Compound, Space group, Case, Theory, Remark, Formation energy relative to that of off-center C on Al's site [eV]
orthorhombic AlHf, "Cmcm, no. 63", "vacancy–C defect pair (Vac_Al–C_i), in a hole beside the vacant site", PBEsol, not checked against measurements, -0.26